intermetallic Rh$_2$NiCuAl$_6$ in Amm2
functional: r²SCAN
E$_{form}$: -0.64 eV/atom

BiSb$_2$Te$_3$ in P$\bar{3}$m1
functional: SCAN+rVV10
E$_{form}$: -0.10 eV/atom

gold ruthenium nickel silicide AuRuNiSi$_3$ in Pm
functional: MACE-MPA-0 (machine-learned potential)
E$_{form}$: -0.28 eV/atom

CdIn2GeP4 in I-42m
functional: GGA-PBEsol
E$_{form}$: -0.16 eV/atom

TcCuF6 in R-3
functional: GGA-PBEsol
E$_{form}$: -1.81 eV/atom

YSiO in R-3m
functional: MS1
E$_{form}$: -2.29 eV/atom

intermetallic Sc$_4$RuCu$_2$Zn in R$\bar{3}$m
functional: HSE
E$_{form}$: -0.45 eV/atom

intermetallic MnPt$_2$ in Pnma
functional: BEEF-vdW
remark: doubtful: it includes the strain energy of another functional's geometry
E$_{form}$: -0.36 eV/atom

ordered In$_{0.5}$Ga$_{0.5}$Te in I222
functional: r²SCAN
remark: doubtful: it includes the strain energy of another functional's geometry
E$_{form}$: -0.29 eV/atom

Ba2Ca2ZnCu in Amm2
functional: HSE
remark: doubtful: it includes the strain energy of another functional's geometry
E$_{form}$: -0.07 eV/atom

intermetallic Co$_3$Ga$_2$Al in I4/mmm, ordering with I4/mmm symmetry, 67% of pairs unlike
functional: GGA-PBEsol
E$_{form}$: -0.44 eV/atom

intermetallic Cu$_2$Ni in P$\bar{3}$m1
functional: WC
E$_{form}$: 0.00 eV/atom